crystal	symmetry	case	method	result
tetragonal RuNiAl2	P4/mmm	-	PET-OMat-S (machine-learned potential)	Hill shear modulus 109.2 GPa; modulus of elasticity (Hill average) 272.6 GPa; stiffness matrix element C11 324.1 GPa; stiffness matrix element C12 89.09 GPa; stiffness matrix element C13 125.6 GPa; stiffness matrix element C33 293.6 GPa
rhombohedral IrPt	R-3m	-	PET-OMAD-S (machine-learned potential)	Hill shear modulus 147.7 GPa; modulus of elasticity (Hill average) 379.5 GPa; energy per atom referenced to the I41/amd structure 4.87 meV per atom; polycrystalline Poisson's ratio ν (Hill average) 0.284; polycrystalline longitudinal sound velocity 4.707 km/s; polycrystalline transverse sound velocity 2.583 km/s
rhombohedral MoAlO2	R-3m	-	PET-MAD-S 1.6 (machine-learned potential)	Hill shear modulus 111.6 GPa; modulus of elasticity (Hill average) 289.9 GPa; stiffness matrix element C11 329.8 GPa; stiffness matrix element C12 161.2 GPa; stiffness matrix element C13 150.7 GPa; stiffness matrix element C33 667.4 GPa
orthorhombic MgNi5	Cmmm	-	SevenNet-0 (machine-learned potential)	Hill shear modulus 55.10 GPa; modulus of elasticity (Hill average) 147.9 GPa; polycrystalline Poisson's ratio ν (Hill average) 0.342; polycrystalline longitudinal sound velocity 5.508 km/s; polycrystalline transverse sound velocity 2.697 km/s; Debye temperature (elastic) 398.3 K
monoclinic AuSb3O6	P2/m	on the lattice of AuBi3O6	SevenNet-l3i5+D3(BJ) (machine-learned potential)	Hill shear modulus 22.90 GPa; modulus of elasticity (Hill average) 60.81 GPa; polycrystalline Poisson's ratio ν (Hill average) 0.328; polycrystalline longitudinal sound velocity 3.541 km/s; polycrystalline transverse sound velocity 1.792 km/s; Debye temperature (elastic) 240.8 K
hexagonal TlHgNO3Cl2	P63/mmc	-	SevenNet-l3i5 (machine-learned potential)	Hill shear modulus 2.56 GPa; modulus of elasticity (Hill average) 7.17 GPa; stiffness matrix element C11 21.82 GPa; stiffness matrix element C12 14.38 GPa; stiffness matrix element C13 12.54 GPa; stiffness matrix element C33 10.31 GPa
trigonal FrKNaSb	P-3m1	-	DFT-PBEsol	Hill shear modulus 7.49 GPa; modulus of elasticity (Hill average) 18.48 GPa; stiffness matrix element C11 27.78 GPa; stiffness matrix element C12 8.75 GPa; stiffness matrix element C13 7.74 GPa
trigonal Zn2Al2S2Se3	P-3m1	-	rev-vdW-DF2	Hill shear modulus 22.49 GPa; modulus of elasticity (Hill average) 57.28 GPa; stiffness matrix element C11 104.2 GPa; stiffness matrix element C12 37.84 GPa; stiffness matrix element C13 15.40 GPa